DFT results

Zn2TiON2 (Cmc21); r2SCAN; B0: 131 GPa
Fe3NiSi (P213), (111) surface; learned potential, on a structure that it relaxed and DFT didn't; machine-learning force field (MLFF) adsorption energy ΔE_ads of C at a geometry relaxed only with the MLFF: 1.90 eV; machine-learning force field (MLFF) adsorption energy ΔE_ads of O at a geometry relaxed only with the MLFF: -1.38 eV; ΔΔE_ads(C − O) with both relaxation and energies from a machine-learning interatomic potential and no DFT relaxation: 3.29 eV
YAu (Cmcm), (111) surface; r2SCAN+rVV10; surface energy: 1.26 J m⁻²
Sr2GaO3Br (P4/nmm), (100) surface, atoms: as cut; G0W0@r2SCAN, with the vacuum from r2SCAN; G₀W₀ ionisation potential (IP): 5.99 eV; G0W0 electron affinity: 1.44 eV
PrTa3O9 (P21/m); r2SCAN (on a learned potential's structures, which DFT didn't relax again where its forces were small, with any size correction from that potential's own relaxations); hydrogen interstitial migration energy for three-dimensional diffusion: 1.986 eV
SrMg2As2 (P-3m1); r2SCAN+rVV10; cell volume per atom: 24.8 Å³ per atom
orthorhombic BaSi2, (010) surface; r2SCAN; surface energy: 0.54 J m⁻²
ZrTiIr (Pnma), (112) surface; r2SCAN; work function φ: 3.98 eV
Ba7SnW8N24 (P1), (100) surface; r2SCAN (remark: may be polar); surface energy: 0.81 J m⁻²
fluorite ZrO2, (111) surface; r2SCAN; surface energy: 1.06 J m⁻²; vs measured: ZrO2 (monoclinic, P21/c): mean surface energy = 2.9 J/m² (surface enthalpy, hydrated surface, averaged over facets, calorimetry on nanoparticles)
Ti5Sn4 (P63/mcm), (10-10) surface; r2SCAN; work function φ: 4.47 eV
Ho3Ni6Ga2 (Im-3m); r2SCAN; formation energy E_f of the most favorable swap defect between two different elements: 1.06 eV
Pd2ThO4 (I41/a); r2SCAN; cell volume per atom: 12.8 Å³ per atom
Mg3Pt4Ga (R3); r2SCAN; elastic shear modulus: 23 GPa; E: 66 GPa
Sr5Ti2N6 (P-1); r2SCAN; B0: 80 GPa
Y2ScN3 (P-3m1); r2SCAN; crystal density: 5.40 g/cm3; energy above the lowest-energy combination of other phases: 52 meV atom⁻¹; cohesive energy Ec: 6.42 eV per atom
YIn2 (I41/amd); RPBE (remark: −1.15 eV on another face); Ead of N using RPBE: -0.47 eV
CoMo3Sb4O4F36 (P1); r2SCAN+U+rVV10; cell volume per atom: 13.9 Å³ per atom
NdNiSnH (Pnma); r2SCAN+rVV10 (remark: 4f moments left out; the magnetic order is undecided); largest site-resolved magnetic moment: 0.11 μ_B; magnetization: 0.03 T; unsigned degree of spin polarisation at EF: 33 %; FM stabilisation energy against the most favourable competing order: 1 meV per magnetic atom
LaGeBi (Cmcm); r2SCAN+rVV10; cell volume per atom: 28.3 Å³ per atom
CdZn4Te4Se (Imm2), substitutional In impurity at the Cd site; r2SCAN+rVV10, against HSE06's band edges; donor ionization energy ΔED from the conduction band edge: 0.38 eV; depth of the defect's deepest level from the nearer band edge: 0.38 eV
MgAuIn (P-62m); r2SCAN+rVV10; net magnetic moment μ: 0.00 μB per atom
Rh6TlSb4 (P-6m2), (0001) surface; RPBE; CO adsorption energy (RPBE): -2.47 eV
InTeSe (C2/m); r2SCAN+rVV10; sliding energy barrier: 10.08 meV Å⁻²
TiNi15Al4 (P4/mmm); r2SCAN; cell volume per atom: 11.0 Å³ per atom
Ag2ZnIn2S5 (Cm); r2SCAN; cell volume per atom: 23.5 Å³ per atom
NaCuO2 (C2/m); r2SCAN; crystal density: 4.32 g/cm3; cohesive energy Ec: 3.82 eV per atom
Ag2CdS2 (P21/c), (001) surface; r2SCAN+rVV10 (remark: perhaps lowered by a distortion); surface energy: 0.51 J m⁻²
PbSnTe2 (R-3m); r2SCAN+rVV10; enthalpy of formation: -0.38 eV per atom
CaHf(BO3)2 (R-3); DD-RSH-CAM with spin-orbit coupling; calculated electronic band gap: 9.18 eV
Ti2CuN (Cmcm), neutral N vacancy defect, N-rich growth conditions; r2SCAN; energy of formation: 4.42 eV
Ta2V3C4 (C2/m), single oxygen impurity atom; r2SCAN; E_sol(O_C): -3.37 eV; enthalpy of solution of O substituting for C at the solubility limit: 0.79 eV; O_C defect relaxation volume ΔV_rel: 1.2 Å^3